First-principles data

[DFT-PBE] fcc nickel, neutral nickel interstitial, periodic cell with 27 atoms: maximum change in position of a host atom = 0.331 Å
[PBE+D3(BJ)] trigonal Mo2W2Se7Te [P3m1, trigonal], neutral tellurium interstitial, periodic cell with 36 atoms: maximum change in position of a host atom = 1.844 Å
[DFT-PBE] 4H-germanium, neutral lithium interstitial, periodic cell with 32 atoms: maximum change in position of a host atom = 0.062 Å
[DFT-PBEsol] tetragonal LiCs2SbCl6 [P4/mmm, tetragonal], neutral hydrogen interstitial, periodic cell with 30 atoms: maximum change in position of a host atom = 0.415 Å
[DFT-r2SCAN] tetragonal Ga3InSb4 [P-4m2, tetragonal], neutral indium interstitial, periodic cell with 32 atoms: maximum change in position of a host atom = 2.609 Å
[DFT-PBEsol] monoclinic Al2GaIn2P5 [Cm, monoclinic], neutral aluminum interstitial, periodic cell with 30 atoms: maximum change in position of a host atom = 0.199 Å
[DFT-PBE] Nb2AsP [Imm2], neutral Cu interstitial, 36-atom cell: maximum change in position of a host atom = 0.250 Å
[DFT-PBEsol] monoclinic AgYLiP2 [P2/m, monoclinic], neutral nitrogen interstitial, periodic cell with 30 atoms: maximum change in position of a host atom = 0.521 Å
[DFT-r2SCAN] Sn2GeSi9 [P31m], neutral Ge interstitial, 36-atom cell: maximum change in position of a host atom = 0.094 Å
[DFT-PBEsol] orthorhombic Zr2TiHfO8 [C222, orthorhombic], neutral titanium interstitial, periodic cell with 36 atoms: maximum change in position of a host atom = 0.589 Å
[DFT-PBEsol] SC16 gallium monoarsenide, neutral lithium interstitial, periodic cell with 32 atoms: maximum change in position of a host atom = 0.343 Å
[DFT-r2SCAN] δ-MoN [P63mc], neutral He interstitial, 32-atom cell: maximum change in position of a host atom = 0.131 Å
[DFT-PBEsol] rhombohedral elemental antimony, neutral carbon interstitial, periodic cell with 32 atoms: maximum change in position of a host atom = 0.746 Å
[DFT-PBEsol] inverse spinel cadmium indium oxide [Imma, orthorhombic], neutral oxygen interstitial, periodic cell with 28 atoms: maximum change in position of a host atom = 0.744 Å
[DFT-r2SCAN] Ta2W2GeSi7 [Cm], neutral N interstitial, 36-atom cell: maximum change in position of a host atom = 0.163 Å
[DFT-PBE] trigonal ZnMgO2 [P3m1, trigonal], neutral hydrogen interstitial, periodic cell with 36 atoms: maximum change in position of a host atom = 0.767 Å
[DFT-PBE] orthorhombic molybdenum tetraboride (MoB4) [Immm, orthorhombic], neutral fluorine interstitial, periodic cell with 25 atoms: maximum change in position of a host atom = 0.802 Å
[PBE+D3(BJ)] trigonal Mo2SSe3 [P3m1, trigonal], neutral fluorine interstitial, periodic cell with 24 atoms: maximum change in position of a host atom = 0.979 Å
[PBE+D3(BJ)] hexagonal MoWTe4 [P-6m2, hexagonal], neutral tellurium interstitial, periodic cell with 24 atoms: maximum change in position of a host atom = 0.411 Å
[rev-vdW-DF2] trigonal Ge2Y2Te5 [P-3m1, trigonal], neutral yttrium interstitial, periodic cell with 36 atoms: maximum change in position of a host atom = 0.241 Å
[DFT-PBEsol] trigonal AlGaInP3 [P3m1, trigonal], neutral aluminum interstitial, periodic cell with 24 atoms: maximum change in position of a host atom = 2.258 Å
[DFT-PBE] rhombohedral YLiNCl [R3m, rhombohedral], neutral hydrogen interstitial, periodic cell with 28 atoms: maximum change in position of a host atom = 0.378 Å
[DFT-PBEsol] AuCu2Sn3 [P-1], neutral N interstitial, 24-atom cell: maximum change in position of a host atom = 0.394 Å
[DFT-PBE] clausthalite (lead monoselenide), neutral lithium interstitial, periodic cell with 32 atoms: maximum change in position of a host atom = 0.312 Å
[DFT-PBEsol] wurtzite magnesium telluride [P63mc, hexagonal], neutral hydrogen interstitial, periodic cell with 36 atoms: maximum change in position of a host atom = 0.151 Å
[DFT-PBE] tetragonal V2Hf2GeSi [P4mm, tetragonal], neutral vanadium interstitial, periodic cell with 24 atoms: maximum change in position of a host atom = 1.219 Å
[DFT-PBEsol] dhcp aluminium [P63/mmc, hexagonal], neutral aluminum interstitial, periodic cell with 48 atoms: maximum change in position of a host atom = 1.168 Å
[DFT-r2SCAN] CaCd3 [Pm-3m], neutral Ca interstitial, 32-atom cell: maximum change in position of a host atom = 0.831 Å
[DFT-PBE] monoclinic GeSi3 [P21/m, monoclinic], neutral silicon interstitial, periodic cell with 32 atoms: maximum change in position of a host atom = 0.132 Å
[DFT-PBEsol] Mo [Im-3m], neutral N interstitial, 32-atom cell: maximum change in position of a host atom = 0.360 Å
[DFT-PBE] trigonal copper indium selenide (CuInSe2) [P3m1, trigonal], neutral hydrogen interstitial, periodic cell with 36 atoms: maximum change in position of a host atom = 0.315 Å
[DFT-PBE] trigonal ZrHf2C2N [P3m1, trigonal], neutral carbon interstitial, +2.4% biaxial strain in the (0001) plane, 24-atom supercell: maximum change in position of a host atom = 0.609 Å